When the reaction Rh(CH2CHCH2)2* + H* → Rh(CH2CHCH2)* + CH3CHCH2* on the Rh(100) surface is calculated with RPBE//rev-vdW-DF2 (remark: this method puts whole depositions too far uphill), the reaction energy (each species adsorbed separately) is 0.08 eV.